Calculated properties

According to r2SCAN, YLuRu6C4 (P6/mmm) (+1.5% biaxial strain in the (0001) plane) has a DOS near EF (about ±0.4 eV) of 0.408 states/eV per atom, a strain energy per atom of 8.956 meV per atom and an average in-plane stress (σxx + σyy)/2 (tensile > 0) of 7.620 GPa.